compound, case, functional, remark, result
β-Si3N4(10-10) with 4.5 NH2 and 4.5 NH per nm², "reaction NH2* + HCOOH → O2CH* + NH3 (surface group's replacement), 1.32 nm² cell", transition-state theory on HSE06-D3(BJ)//r2SCAN+rVV10, not checked against measurements; a barrierless path may exist, log10(k/s⁻¹) from the adsorbed state at 400 °C 3.6
hydroxylated α-cristobalite SiO₂(101) with 4.9 single silanols per nm², "etch step (*O)3Si(OH) + HF(g) + MeOH(g) → (*O)3SiF + CH3OH(g) + H2O(g) (HF replacing OH, with MeOH as the proton's relay), simulation cell with a 1.63 nm² cross-section parallel to the surface", transition-state theory on RPBE//r2SCAN+rVV10, r2SCAN+rVV10 missed its lab check on barriers; the products lie above the transition state, log10(k/s⁻¹) from the adsorbed state at 25 °C -6.1; log10(k/s⁻¹) from the adsorbed state at 250 °C 1.5; log10(k/s⁻¹) from the adsorbed state at 600 °C 5.5
"Ge(100)-(2×1), with one H on each dimer atom", "etch step (*Ge)2(*GeH)GeF + HF(g) + H2O(g) → (*Ge)2GeF2 + *GeH2 + H2O(g) (HF breaking the Ge-Ge dimer bond, with H2O as the proton's relay), 1.28 nm² cell", transition-state theory on rev-vdW-DF2//r2SCAN+rVV10, r2SCAN+rVV10 missed its lab check on barriers, log10(k/s⁻¹) for barrier crossing from the adsorbed state at 25 °C -6.9; log10(k/s⁻¹) for barrier crossing from the adsorbed state at 250 °C 0.9; log10(k/s⁻¹) for barrier crossing from the adsorbed state at 600 °C 5.1
clean silicon (001) surface with a 2×1 reconstruction, "reaction SiH2Cl2(g) → SiHCl2* + H* (dissociative adsorption) at neighbouring atoms of two dimers in one row (bare Si and bare Si), cell cross-section 2.36 nm² parallel to the surface", transition-state theory on r2SCAN+rVV10, this method missed its lab check on barriers; the path was followed in a higher electronic state, log10(k/s⁻¹) from the adsorbed state at 800 °C 10.8; log10(k/s⁻¹) from the adsorbed state at 1000 °C 11.0
otherwise bare Si(001)-(2×1), "reaction H* + H* → H2(g) (recombinative desorption) at facing atoms of two dimer rows (Si-H and Ge-H), cell cross-section 2.36 nm² parallel to the surface", transition-state theory on RPBE//r2SCAN+rVV10, "r2SCAN+rVV10 missed its lab check on barriers; a bare dimer is flat rather than buckled in some state; a spin crossing wasn't calculated; a state with two lone dangling bonds may have a lower, spin-polarized form", "log k (base 10, s⁻¹), 400 °C -0.9; log k (base 10, s⁻¹), 600 °C 2.4; log k (base 10, s⁻¹), 800 °C 4.5; log k (base 10, s⁻¹), 1000 °C 5.9"
Cl-terminated Si(001)-(2×1) under −3.0% biaxial strain, "reaction C (second layer) + Si (top layer) → C (top layer) + Si (second layer) (direct exchange between the top two layers; the two bonded atoms swap places directly, with no adatom or vacancy to help), cell cross-section 2.22 nm² parallel to the surface", transition-state theory on rev-vdW-DF2//r2SCAN+rVV10, not checked against measurements, "log k (base 10, s⁻¹), 400 °C -12.2; log k (base 10, s⁻¹), 600 °C -6.3; log k (base 10, s⁻¹), 800 °C -2.6; log k (base 10, s⁻¹), 1000 °C 0.0"
amorphous InGaZnO₄ surface bearing 6.9 OH groups per nm², "reaction O-H* + O-MoF5* → (O)2MoF4* + HF (later ligand exchange; following O-H* + MoF6 → O-MoF5* + HF; the grafted Mo is bonded to one O and one OH of the surface), cell cross-section 1.16 nm² parallel to the surface", transition-state theory on HSE06-D3(BJ)//r2SCAN+rVV10, r2SCAN+rVV10 missed its lab check on barriers; one patch of a glass that a learned potential made, "log k (base 10, s⁻¹), 100 °C 1.5; log k (base 10, s⁻¹), 200 °C 4.0; log k (base 10, s⁻¹), 300 °C 5.6; log k (base 10, s⁻¹), 400 °C 6.7"
otherwise adsorbate-free GaN(112̄0) surface, "reaction CH3* + H* → CH4(g) (recombinative desorption) at two bonded surface atoms (Ga-CH3 and N-H), cell cross-section 1.14 nm² parallel to the surface", transition-state theory on rev-vdW-DF2//r2SCAN+rVV10, r2SCAN+rVV10 missed its lab check on barriers, "log k (base 10, s⁻¹), 700 °C 3.0; log k (base 10, s⁻¹), 900 °C 4.7; log k (base 10, s⁻¹), 1100 °C 5.9"